## trigonal V2WHfN4 (P3m1, No. 156)
PET-OMat-S (machine-learned potential) results
remark: without LO-TO splitting
highest Γ-point phonon frequency: 640 cm-1